[r2SCAN+D3(BJ)] Mo2Ti2NbS10 (Cm): lattice constant a = 27.45 Å, lattice constant b = 3.249 Å, lattice constant c = 6.297 Å, density = 4.192 g/cm³, mean distance to the nearest neighbour = 2.416 Å, β of the conventional cell = 98.38 °
[HSE] Ag2PtSr5 (C2/c), silver-site cadmium (CdAg), 12.5% Cd substitution: density of states within about 0.4 eV of the Fermi level = 0.527 states/eV per atom
[GGA-PBEsol] InPdBa (P2_13): formation energy = -0.6 eV per atom
[rVV10] MoTaS2Te2 (Pm), 2D sheet, 1 monolayer (remark: doubtful): work function = 4.9 eV
[rVV10] Ni5SiAs (P4/mmm), arsenic-site germanium (GeAs), substituted fraction x = 1/4 (remark: doubtful: it includes the strain energy of another functional's geometry): substitution energy = -0.1 eV
[r²SCAN] In3La9O2 (P-3m1), indium-site germanium (GeIn) (site 2 of 2), substituted fraction x = 1/6: substitution energy = 0.1 eV
[GGA-PBEsol] W2N (P63/mmc), O substituting for N, 1 in 8: substitution energy = -0.4 eV
[HSE] Nb3Ti2N5 (C2/m), (001) face, 9.7 Å thick layer (remark: doubtful: it includes the strain energy of another functional's geometry): surface energy = 1.9 J/m²
[GGA-PBEsol] Mo2WCr3C6 (P3m1), neutral carbon vacancy defect (VC) (site 2 of 6), 48-atom supercell: density of states within about 0.4 eV of the Fermi level = 0.327 states/eV per atom
[PET-OMat-S (machine-learned potential)] Mg5Sn2 (Ibam): shear modulus (Hill average) = 14.53 GPa, Young's modulus (Hill average) = 39.04 GPa, Poisson's ratio (Hill average) = 0.344, longitudinal speed of sound in a polycrystal = 4.116 km/s, transverse speed of sound in a polycrystal = 2.010 km/s, elastic Debye temperature = 234.1 K
[PET-OMAD-S (machine-learned potential)] RhZrMg (P4/nmm), (100) face, 6.5 Å thick layer: surface energy = 1.6 J/m²
[HSE] Nb2TiK3O9 (P-3m1), neutral antisite titanium on the niobium sublattice (TiNb), pure-element reservoirs, 30-atom supercell (remark: doubtful: it includes the strain energy of another functional's geometry): formation energy = 2.1 eV